Compound, Symmetry, Method, Result
Mg2CuAg, Fm-3m, r2SCAN meta-GGA, formation energy -0.12 eV per atom
Bi₂PbPo₄, R3̄m, HSE06 hybrid DFT, theoretical least direct gap 0.25 eV; theoretical band gap with spin-orbit coupling 0.00 eV
LiInMo3O8, P3m1, r²SCAN+U, electron density of states mass 8.3 m_e; effective density of conduction states at 300 K 6e+20 per cm³; distance to the next conduction band 0.23 eV; hole mass 4.6 m_e; hole density of states mass 12 m_e; effective density of valence states at 300 K 1e+21 per cm³
Ba₈F₂Ir, C2/m, r²SCAN+rVV10, magnetisation 0.031 T; spin polarisation at Fermi level 9 %
CoIn₃La₃Si₂, P6̄2m, r2SCAN meta-GGA, states at the Fermi level per eV per atom of its element (La 5d) 0.49; states at the Fermi level per eV per atom of its element (La 4f) 0.040; states at the Fermi level per eV per atom of its element (Co 3d) 0.40; states at the Fermi level per eV per atom of its element (In 5s) 0.013; states at the Fermi level per eV per atom of its element (In 5p) 0.12; states at the Fermi level per eV per atom of its element (Si 3p) 0.080
InPd₄Pt₂, C2/m, r2SCAN meta-GGA, "electrons per atom (filled shells, Pd 4d) 9.3; band centre from the Fermi level (filled shells, Pd 4d) -2.58 eV; electrons per atom (filled shells, Pt 5d) 9.0; band centre from the Fermi level (filled shells, Pt 5d) -2.95 eV; electrons per atom (filled shells, In 5s) 1.1; band centre from the Fermi level (filled shells, In 5s) -6.44 eV"
InLiSeTe, Cc, r²SCAN+rVV10, mean Bader basin volume (Li) 3.9 Å³; mean Bader basin volume (In) 22.7 Å³; mean Bader basin volume (Te) 48.9 Å³; mean Bader basin volume (Se) 40.9 Å³
Pt₆SnZn, P4/mmm, r2SCAN meta-GGA, interband ε2 (3 eV) 15; interband ε2 (5 eV) 7.7
Cu₃IrSr, Cmcm, r2SCAN meta-GGA, field gradient Vzz (Sr) -7.49 ×10²¹ V/m²; field gradient's asymmetry (Sr) 0.31; quadrupole coupling size (Sr) 55.2 MHz; highest NQR line (Sr) 9.13 MHz
LaPt₈Y₃, P3m1, r2SCAN meta-GGA, resistivity times mean free path along worst axis 35.1 ×10⁻¹⁶ Ω m²
Au₃Se₄Ta, P4̄3m, r²SCAN+rVV10, volume 27.2 Å³ per atom
In₃Pt₂Ti₃, P6̄2m, r2SCAN meta-GGA, colour CIELAB (L*) 79; colour CIELAB (a*) 0.00; colour CIELAB (b*) 6; colour CIELAB (C*) 6
NiCu2Ga8, C2/m, r2SCAN meta-GGA, states at the Fermi level per eV per atom of its element (Ni 3d) 0.42; states at the Fermi level per eV per atom of its element (Cu 3d) 0.11; states at the Fermi level per eV per atom of its element (Ga 4s) 0.11; states at the Fermi level per eV per atom of its element (Ga 4p) 0.25
Pt12Ga3Sn, P4/mmm, r2SCAN meta-GGA, colour CIELAB (L*) 84; colour CIELAB (a*) 0.00; colour CIELAB (b*) -1; colour CIELAB (C*) 1
CoHfPdZn, F4̄3m, r2SCAN meta-GGA, "electrons per atom (filled shells, Zn 3d) 9.9; band centre from the Fermi level (filled shells, Zn 3d) -7.18 eV"
Ge₂RhRuY₂, Pmc2₁, r2SCAN meta-GGA, nearest neighbours (Ru–Ge) 2.52 Å; nearest neighbours (Rh–Ge) 2.53 Å; nearest neighbours (Y–Ru) 2.95 Å; nearest neighbours (Y–Rh) 2.96 Å